Calculated properties

Within HSE06+D3, Li2H6SO3 [Amm2] is found to have a mean distance from S to its nearest neighbour of 2.081 Å.

the nickel arsenide Ni2As [P4/nmm] was studied in PET-OMat-S (machine-learned potential) (remark: without LO-TO splitting), where its highest zone-center phonon frequency equals 279 cm-1.